Formula & Case & Method & Remark & Isotropic ¹³⁹La hyperfine coupling a [MHz] & Axial ¹³⁹La hyperfine coupling b (A∥ = a + 2b) [MHz] \\
\hline
hexagonal lanthanum sesquioxide & Zr–O complex ($\mathrm{Zr_{La}}$–$\mathrm{O_{i}}$), charge +2, spin 1/2, about C1 symmetry, nucleus: La with 8 O at 2.30 to 2.88 Å, 2.88 Å from the atom with the most spin & HSE06 & the isotropic part lacks core polarization & -14.7 & -1.74 \\